Computed values

1. the transition state for diffusion of H into the Al-terminated NiAl(100) surface, 1.5 H atoms/nm², between its most stable site on the surface and that up to 2.15 Å deep: rev-vdW-DF2 maximum displacement of the host atoms 0.26 Å, E_strain(host) 0.37 eV
2. subsurface N (interstitial) at stepped Ru(10-15), 1.0 N atoms/nm², most stable site up to 2.15 Å deep: rev-vdW-DF2 maximum displacement of the host atoms 0.87 Å, E_strain(host) 1.78 eV
3. subsurface B (interstitial) at stepped Ir(211), 1.4 B atoms/nm², most stable site up to 2.15 Å deep: rev-vdW-DF2 maximum displacement of the host atoms 1.07 Å, E_strain(host) 1.37 eV
4. the transition state for diffusion of O into the Ni/Si-terminated NiSi(010) surface, axes b < a < c, the most weakly bound atom of an adsorbed layer of 5.2 O atoms/nm² (3 per cell), with the others left on the surface, between its most stable site on the surface and that up to 2.15 Å deep: rev-vdW-DF2 largest atomic displacement in the host lattice caused by all the cell's oxygen atoms together 1.22 Å, lattice distortion energy of the host per cell, induced by all O atoms together 1.98 eV
5. subsurface N_i at the Si-terminated C49-TiSi2(021) surface, axes a < c < b, the most weakly bound atom of an adsorbed layer of 9.8 N atoms/nm² (8 per cell), with the others left on the surface, most stable site 2.37 to 4.73 Å deep: rev-vdW-DF2 (remark: the real surface would probably be partly covered by its own adatoms; the layer reconstructs the surface, and other reconstructions may be lower) largest atomic displacement in the host lattice caused by all the cell's nitrogen atoms together 1.21 Å, lattice distortion energy of the host per cell, induced by all N atoms together 5.92 eV